First-principles data

Calculations on Al(CH₃)₃Br* → Al(CH₃)₂Br* + CH₃* on Al-terminated Al₃Ti(110) with harmonic transition-state theory on optB88-vdW//rev-vdW-DF2 (remark: the same calculation in rev-vdW-DF2 missed its lab check on barriers; only an estimate, as no saddle converged; further bonds break past the saddle) yield a log10 of the rate constant of the forward reaction in s⁻¹ at 200 °C of 9.1, a log10 of the rate constant of the forward reaction in s⁻¹ at 300 °C of 9.7 and a log10 of the rate constant of the forward reaction in s⁻¹ at 400 °C of 10.2.